DFT results

Formula & Space group & Case & Theory & Remark & Result \\
\hline
SnGe & P3m1 & neutral Ge vacancy (site 1 of 6), 36-atom cell, Ge-rich & PBEsol & - & formation energy 1.48 eV \\
HfSn4SSe9 & - & sheet & r2SCAN & doubtful & E_vac − E_CBM 5.56 eV \\
Pd8Au3 & C2/m, no. 12 & (001) facet, 9.7 Å slab & HSE06 & - & computed energy band gap 0.00 eV \\
CuBSSe & I212121, no. 24 & - & PET-OMat-S (machine-learned potential) & - & V/N 15.6 Å³/atom \\
Cs2KRhCl6 & Fm-3m & (110) surface, 7.4 Å film & SG4 & doubtful: it includes the strain energy of another functional's geometry & surface energy 0.15 J/m^2 \\
ZrTiGeSi3 & C2 & (100) surface, 6.5 Å film & r2SCAN+rVV10 & - & workfunction 4.20 eV \\
IrS2O8 & C2/m & - & LDA & doubtful: the moment doesn't fit the electron count, so bands are partly filled on this k-mesh & largest single-site spin moment (m_max) 0.477 μB \\
WAgCu & I4mm, no. 107 & - & SevenNet-l3i5 (machine-learned potential) & - & lowest zone-center optical phonon frequency (negative if imaginary) 100.6 cm⁻¹ \\